First-principles data

## tetragonal Al1 Ga1 Na2 S4 (space group I-4)
r2SCAN shifted to the HSE06 gap results
refractive index at 589 nm (across c): 2.12
refractive index at 589 nm (along c): 2.09

## trigonal As2 Co1 O6 (space group P-31m)
r2SCAN+U shifted to the HSE06 gap results
refractive index at 589 nm (across c): 2.01
refractive index at 589 nm (along c): 1.95

## Li2ZnW2O8 (space group P-1)
r2SCAN shifted to the HSE06 gap results
refractive index at 589 nm (at 32° from c): 2.10
refractive index at 589 nm (at 28° from a): 2.18
refractive index at 589 nm (at 59° from b): 2.21

## InGa4S7 (space group Pmn21)
r2SCAN+rVV10 shifted to the HSE06 gap results
refractive index at 589 nm (along a): 2.55
refractive index at 589 nm (along b): 2.59
refractive index at 589 nm (along c): 2.64

## monoclinic Ba2 F2 O2 (space group C2/m)
r2SCAN shifted to the HSE06 gap results
refractive index at 589 nm (at 33° from c): 1.60
refractive index at 589 nm (at 37° from a): 1.65
refractive index at 589 nm (along b): 1.68

## K2MgGeTe4 (space group I-42m)
r2SCAN+rVV10 shifted to the HSE06 gap results
refractive index at 589 nm (across c): 2.83
refractive index at 589 nm (along c): 3.15

## tetragonal Eu4 F1 Na5 O16 Si4 (space group I-4)
r2SCAN shifted to the HSE06 gap results
refractive index at 589 nm (across c): 1.75
refractive index at 589 nm (along c): 1.77

## rhombohedral Gd1 La1 N2 (space group R-3m)
r2SCAN shifted to the HSE06 gap results
refractive index at 589 nm (across c): 2.58
refractive index at 589 nm (along c): 2.76

## rhombohedral As2 Ba2 O6 Pb1 (space group R-3m)
r2SCAN shifted to the HSE06 gap results
refractive index at 589 nm (across c): 2.14
refractive index at 589 nm (along c): 2.08

## BaSrAmSbO6 (space group P-1)
r2SCAN shifted to the HSE06 gap results
refractive index at 589 nm (at 36° from a): 2.00
refractive index at 589 nm (at 22° from c): 2.01
refractive index at 589 nm (at 31° from b): 2.03

## rhombohedral Cd4 K1 P3 (space group R-3m)
r2SCAN shifted to the HSE06 gap results
refractive index at 589 nm (across c): 4.11
refractive index at 589 nm (along c): 4.00

## monoclinic F6 Fe1 Rb1 Sc1 (space group C2)
r2SCAN+U shifted to the HSE06 gap results
refractive index at 589 nm (nearly perpendicular to the ab plane): 1.43
refractive index at 589 nm (along b): 1.45
refractive index at 589 nm (at 7° from a): 1.45